Calculated properties

When N2O(a) → NO(a) + N(a) on Ir(111) precovered with 1.9 hexafluoroacetylacetonato ligands/nm² (1.61 nm² cell, hfac: hexafluoroacetylacetonate) is calculated with optB88-vdW//rev-vdW-DF2 (remark: not checked against measurements), the reaction energy (each species adsorbed separately) is -1.16 eV.
We ran HSE06-D3(BJ)//r2SCAN+rVV10 on the ligand transfer F* + Si(CH3)3(NMe2) → NMe2* + SiF(CH3)3, which hands NMe2 to a top Sc atom (originally bonded to 5 F) on ScF3(100), fivefold site (1.62 nm² cell) (remark: not checked against measurements; the product has a lower form) and found that its reaction energy (from the separated reactants to the separated products) is 0.80 eV and its desorption energy of the gaseous product is 1.25 eV.
When hydrogen transfer from adsorbed SiHF2 to the Si-terminated HfSi(210) surface (b < c < a setting) to form adsorbed SiF2 is calculated with optB88-vdW//rev-vdW-DF2 (remark: not checked against measurements), the reaction energy (each species adsorbed separately) is 0.15 eV.
When SiF3CH3(a) → CH3(a) + SiF3(a) at the Si-terminated Mo5Si3(110) surface is calculated with optB88-vdW//rev-vdW-DF2 (remark: not checked against measurements), the reaction energy (each species adsorbed separately) is -0.33 eV.
We ran r2SCAN+rVV10//rev-vdW-DF2 on the reaction SiICH2CHCH2* → SiCH2CHCH2* + I* on Ni/Si-terminated NiSi(010) (axes b < a < c) (remark: not checked against measurements) and found that its reaction energy (each species adsorbed separately) is -0.07 eV.
When the reaction of adsorbed Al(C2H5)3 with adsorbed CuI to form adsorbed Al(C2H5)3I and an adsorbed copper atom on Al/Cu-terminated θ-CuAl2(101) is calculated with RPBE//rev-vdW-DF2 (remark: this method puts whole depositions too far uphill), the reaction energy (each species adsorbed separately) is 0.06 eV.
When the etch step Cl(g) → Cl (on its neighbour Si), with none of the surface's bonds parted (the first reaction of Cl• near the Si-Si back bond of (*O)(*Si)(*SiCl)SiCl; O inserted in one of its back bonds) on Si(100)-(2×1):Cl with one Cl on each dimer atom (1.18 nm² cell) is calculated with rev-vdW-DF2//r2SCAN+rVV10 (remark: not checked against measurements; a structure isn't fully relaxed; its electronic state is in doubt; without the halogen atom's spin-orbit coupling), the reaction energy (from the separated reactants to the product) is -1.64 eV.
When CHCHCCHCHCHO* → CHCHCCHCHCO* + H* on Rh(100) is calculated with optB88-vdW//rev-vdW-DF2 (remark: not checked against measurements), the reaction energy (each species adsorbed separately) is -0.42 eV.
When the reaction SiH2CH3* → SiHCH3* + H* on Si/Ti-terminated C54-TiSi2(131) (axes a < b < c) is calculated with rev-vdW-DF2 (remark: not checked against measurements), the reaction energy (each species adsorbed separately) is -0.06 eV.
When the SiHF3* → SiF3* + H* step on ZrSi2(021) with Si termination and axes c < a < b is calculated with RPBE//rev-vdW-DF2 (remark: not checked against measurements), the reaction energy (each species adsorbed separately) is -0.79 eV.
We ran r2SCAN+rVV10//rev-vdW-DF2 on CHOH(a) → CH(a) + OH(a) at the Al-terminated NiAl(100) surface (remark: not checked against measurements) and found that its reaction energy (each species adsorbed separately) is -2.22 eV.
We ran r2SCAN+rVV10//rev-vdW-DF2 on the reaction CH3CH2CH2* → CH3CH2CH* + H* on Mo/Si-terminated tetragonal MoSi2(110) (remark: not checked against measurements) and found that its reaction energy (each species adsorbed separately) is -0.11 eV.
We ran rev-vdW-DF2//r2SCAN+rVV10 on the reaction SiH3(g) + Cl* → SiH3Cl(g) (abstraction by a radical) at a surface Ge atom on Cl-terminated Ge(110) (1.36 nm² cell) (remark: not checked against measurements; includes the strain of a crowded layer) and found that its reaction energy (from the separated reactants to the separated products) is -1.77 eV, its reaction energy (from the separated reactants to the adsorbed products, before desorption) is -2.13 eV and its desorption energy of the gaseous product is 0.36 eV.
We ran rev-vdW-DF2//r2SCAN+rVV10 on the etch step (*Si)3CH + OH(g) → (*Si)3C• + H2O(g) (OH• taking H) on 4H-SiC(000-1), with one H on each top C atom (0.98 nm² cell) (remark: not checked against measurements; on the hexagonally stacked one of this polytype's two terraces) and found that its reaction energy (from the separated reactants to the separated products) is -1.01 eV, its reaction energy (from the separated reactants to the adsorbed products, before desorption) is -1.33 eV and its desorption energy of the gaseous product is 0.32 eV.
When the etch step *NH2 + *NH → *N + NH3(g) (NH3 forming from NH2 and a neighbouring NH; once the site has reacted with 3 HBr) on pristine AlN(10-10) (0.93 nm² cell) is calculated with rev-vdW-DF2//r2SCAN+rVV10 (remark: not checked against measurements; other bonds change too; the initial surface may have a lower form), the reaction energy (to the separated products, at the best site found) is 3.66 eV.
We ran optB88-vdW//rev-vdW-DF2 on the reaction Cu(iPr-amd)* → Cu(CH3CH(CH3)NC(CH2)NCH(CH3)CH3)* + H* on Al/Cu-terminated η2-CuAl(001) (axes b < c < a) (iPr-amd: N,N'-diisopropylacetamidinate) (remark: this method puts whole depositions too far uphill) and found that its reaction energy (each species adsorbed separately) is 0.04 eV.
When the CH3CC* → CH2CC* + H* step on Al-terminated D0₂₃-ZrAl3(110) is calculated with rev-vdW-DF2 (remark: not checked against measurements), the reaction energy (each species adsorbed separately) is 0.10 eV.
When the reaction CoCl2* → CoCl* + Cl* on Si-terminated CoSi2(111) precovered with 3.6 N(CH3)2 per nm² (1.12 nm² cell) is calculated with rev-vdW-DF2 (remark: this method puts whole depositions too far uphill), the reaction energy (each species adsorbed separately) is -0.59 eV.
We ran r2SCAN+rVV10 on the reaction As-As + HCl → As-Cl + H-As of one molecule with one As-As bond in As2Se3 in non-crystalline form (at one 2.48 Å bond picked as typical, with the attacked As bonded to 2 Se and 1 As, and the leaving As to 2 Se and 1 As at angles of 97° and 102° to the bond) (remark: this method missed its lab check on reaction energies; a learned potential made the glass; the attacked bond doesn't fully break) and found that its reaction energy (from the free gas and the empty glass, negative if favourable) is 0.36 eV.
We ran RPBE//r2SCAN+rVV10 on the etch step H(g) → H (on the site's neighbour Si), with none of the surface's bonds parted (the first reaction of H• near the Si-Si back bond of (*Si)2SiH2; once the site has reacted with 1 H2) on H/Si0.5Ge0.5(100)-(2×1) at a coverage of one H on each dimer atom (near the site: one Si that starts bonded to Si at 2.35, Si at 2.36, Si at 2.39 and Ge at 2.41 Å, 1.22 nm² cell) (remark: not checked against measurements; one random arrangement of the alloy) and found that its reaction energy (from the separated reactants to the product) is -0.69 eV.
We ran rev-vdW-DF2 on the HfH(NH2)* fragmentation step giving HfH* + NH2* on a HfN(100) slab with an Hf/N mixed termination (remark: this method puts whole depositions too far uphill) and found that its reaction energy (each species adsorbed separately) is 1.33 eV.
When the reaction Al-O + CH3OH → Al-OCH3 + H-O of one molecule with one Al-O bond in LaAlO3 in non-crystalline form (at one 1.81 Å bond picked as typical, with the attacked Al bonded to 4 O, and the leaving O to 2 Al and 2 La at angles of 94°, 97° and 158° to the bond) is calculated with rev-vdW-DF2 on r2SCAN+rVV10 geometries (remark: the same calculation in r2SCAN+rVV10 missed its lab check on reaction energies; a learned potential made the glass; other bonds change too; the search is unsure in glasses with a metal; the attacked bond doesn't fully break), the reaction energy (from the free gas and the empty glass, negative if favourable) is 2.15 eV.
We ran RPBE//rev-vdW-DF2 on CH3C(CH3)O* → CH3C(CH2)O* + H* on W(110) (remark: not checked against measurements) and found that its reaction energy (each species adsorbed separately) is -0.65 eV.
When the etch step *OH + *OH → *O + H2O(g) (H2O forming from OH and a neighbouring OH; once the site has reacted with 2 HCl) on bare monoclinic WO3(001) (1.08 nm² cell) is calculated with ωB97M-V//r2SCAN+rVV10 (remark: not checked against measurements; the initial surface may have a lower form), the reaction energy (to the separated products) is 1.19 eV.
We ran rev-vdW-DF2//r2SCAN+rVV10 on the reaction O-H* + Si2Cl6 → O-Si(SiCl3)Cl2* + HCl (first ligand exchange; SiCl3 = trichlorosilyl) on dried amorphous SiO2, with strained, exposed Si and 1.4 free OH per nm² (1.45 nm² cell) (remark: not checked against measurements; one patch of a glass that a learned potential made) and found that its reaction energy (from the separated reactants to the separated products) is -0.70 eV and its reaction energy (from the separated reactants to the adsorbed products, before desorption) is -0.42 eV.
When NH3* → NH2* + H* on Ru(0001) with 1.9 Me-amd per nm² (1.59 nm² cell, Me-amd: N,N'-dimethylacetamidinate) is calculated with rev-vdW-DF2 (remark: not checked against measurements), the reaction energy (each species adsorbed separately) is -0.11 eV.
We ran r2SCAN+rVV10//rev-vdW-DF2 on the O-assisted conversion of cod* into cyclo[CH2CH2CHCHCH2CHCHCH]* + OH* on Pt(111) (cod: 1,5-cyclooctadiene) (remark: not checked against measurements) and found that its reaction energy (each species adsorbed separately) is -0.34 eV.
We ran rev-vdW-DF2 on the loss of one H atom from adsorbed RuHF4 to the Al/Ru-terminated RuAl(110) surface, leaving RuF4* and H* (remark: this method puts whole depositions too far uphill) and found that its reaction energy (each species adsorbed separately) is -0.72 eV.
When the etch step *PH2 + *PH → *P + PH3(g) (PH3 forming from PH2 and a neighbouring PH; once the site has reacted with 3 HBr) on clean InP(110) surface (1.47 nm² cell) is calculated with RPBE//r2SCAN+rVV10 (remark: not checked against measurements; the initial surface may have a lower form; the reference surface relaxed to a lower form), the reaction energy (to the adsorbed products, before desorption) is 0.63 eV.
When the reaction Se-Se + HCl → Se-Cl + H-Se of one molecule with one Se-Se bond in GeSe2 in non-crystalline form (at one 2.35 Å bond picked as typical, with the attacked Se bonded to 1 Se and 1 Ge, and the leaving Se to 1 Se and 1 Ge at an angle of 96° to the bond) is calculated with PBE0-D3(BJ) on r2SCAN+rVV10 geometries (remark: the same calculation in r2SCAN+rVV10 missed its lab check on reaction energies; a learned potential made the glass; the attacked bond doesn't fully break), the reaction energy (from the free gas and the empty glass, negative if favourable) is 0.44 eV.
When the carbon-depositing step CNH2* → NH2* + C* on aluminum-terminated Ni2Al3(10-11) is calculated with RPBE//rev-vdW-DF2 (remark: not checked against measurements), the reaction energy (each species adsorbed separately) is -1.56 eV.
When the reaction Cu(hfac)(vtms)* + O* → Cu(vtms)* + CF3C(O)2CHC(CF3)O* on Cu(111) (hfac: hexafluoroacetylacetonate, vtms: vinyltrimethylsilane, SiC5H12) is calculated with optB88-vdW//rev-vdW-DF2 (remark: this method puts whole depositions too far uphill), the reaction energy (each species adsorbed separately) is 0.33 eV.